Computed values

Formula	Space group	Case	Method	Result	expt.
CuAu-ordered GaSb0.5As0.5	P-4m2	-	HSE06	calculated least direct gap 0.66 eV	GaSb0.5As0.5 (alloy, F-43m): band gap 0.81 eV
Li7MgCu4Ge4	P-43m	-	r2SCAN+rVV10	net magnetic moment 0.00 μB per atom	-
Ti6IrNbO16	C2/m	-	r2SCAN+U	net magnetic moment 0.00 μB per atom	-
ordered Ba0.5Sr0.5ZrSe0.5S2.5	P2_1/m	-	r2SCANh	calculated band gap 1.56 eV	-
Ti2V5C4N3	R-3m	-	r²SCAN	bulk modulus 312 GPa	-
TaMoCN	P3m1	-	r²SCAN	volume 10.6 Å³ per atom	-
CaIrSi	P4/nmm	spin-orbit: if heavy	the bands' velocities (r2SCAN, with PBEsol's spin-orbit correction)	plasma energy in r2SCAN, with any correction for spin-orbit coupling 3.64 eV	-
Hf4Zr6Rh9AuPb2Bi8	P-4	temperature: 900, bands: hse06, carriers: electrons, doping: 19	AMSET without the carriers' screening of phonons (r2SCAN's bands fitted to HSE06's, with spin-orbit coupling)	mobility of electrons at 900 K by AMSET 10 cm²/(V s); mobility of electrons at 900 K by AMSET along the second-best axis 10 cm²/(V s); share of polar phonons in the pure crystal's scattering of electrons at 900 K 94 %; rate at which polar phonons scatter electrons in the pure crystal at 900 K 93.8 per ps; mobility with 10¹⁹ electrons per cm³ at 900 K by AMSET 9 cm²/(V s); conductivity with 10¹⁹ electrons per cm³ at 900 K by AMSET 15 S/cm	-
MnPdO4	P2_12_12	wavelength: 193	HSE06 with independent particles, at long wavelengths	long-wave refractive index by independent particles on HSE06's bands 2.89; long-wave birefringence by independent particles on HSE06's bands 0.105	-
RbAg2Au3	Cmmm	(131) surface plane	r²SCAN	surface energy 0.66 J/m²	-
Th2NiC2	I4/mmm	-	linear response in PBEsol	electron-phonon coupling λ 0.22	-
NbBO4	I41/amd	temperature: 300	r²SCAN	lattice thermal conductivity along c at 300 K by the Boltzmann equation in r2SCAN 46.25 W/(m K)	-